With DFT-HSE06, we obtain for rhombohedral BaNbAs2 [R-3m, rhombohedral] a calculated band gap of 0.00 eV. With PBEsol+SOC, we obtain for RbFeGaF6 [P312] (+1.2% shear strain between [0001] and [1-100]) a magnetic moment of 0.44 μB/atom. With DFT-PBEsol, we obtain for monoclinic Mg2Cd4Se2S3Te [Cm, monoclinic] an electron effective mass of 0.12 m_e. With DFT-HSE06, we obtain for trigonal Ca2ZnO3 [P-3m1, trigonal] a calculated band gap of 4.71 eV. Calculations on BNH5F [Cmc21] with r2SCAN+D3(BJ) yield an onset of strong absorption (10 per μm) of 7.783 eV, a reflectance at 589 nm of 4.096 %, a refractive index at 589 nm of 1.508, an extinction coefficient at 589 nm of 0.000, a refractive index at 193 nm of 1.687 and an extinction coefficient at 193 nm of 0.000. With SOGGA11, we obtain for monoclinic ZrNb2Si3Ge3 [C2, monoclinic] a volume of 16.5 Å³/atom. With LAK, we obtain for cubic ZrAuF6 [Fm-3m, cubic] a density of states within about 0.2 eV of the Fermi level of 0.777 states/eV per atom. Calculations on monoclinic Ga3B5N6Sb2 [Pm, monoclinic] with BEEF-vdW (remark: doubtful: the cells may differ in a second way, such as a distortion that only some of them made, so their differences needn't come from the stated change) yield a calculated band gap of 0.00 eV. Calculations on tetragonal RuRhNi3Al5 [P4mm, tetragonal] with SCAN yield a density of states within about 0.2 eV of the Fermi level of 0.431 states/eV per atom. Calculations on h-TiAl2 ((100) biaxial strain, ε = +1.5%) with DFT-r2SCAN yield a density of states within about 0.2 eV of the Fermi level of 0.398 states/eV per atom, an energy relative to the unstrained cell of 5.094 meV/atom and a mean in-plane stress, positive in tension of 3.369 GPa. With PET-OMat-S (machine-learned potential), we obtain for HfW3C2N2 [C2/m] a volume of 11.0 Å³/atom. Calculations on rhombohedral Sn2HfGeO6 [R3, rhombohedral] with rev-vdW-DF2 yield a hole mass (harmonic mean over directions) of 0.521 m_e. Calculations on rhombohedral LaPdCuZn [R3m, rhombohedral] with DFT-PBEsol yield an elastic Debye temperature of 244.8 K. Calculations on orthorhombic MoRuCoAl [Pmmm, orthorhombic] with DFT-HSE06 yield a volume of 13.5 Å³/atom. With HISS, we obtain for orthorhombic MnFeZn4 [Immm, orthorhombic] (shear strain of +1.12% between the [100] and [001] directions) a calculated band gap of 0.00 eV. Calculations on tetragonal Ba2ScFeO6 [P4/mmm, tetragonal] (magnetic ordering: UUD) with BLYP (remark: doubtful) yield an energy relative to the parallel start of 53.92 meV per Fe atom.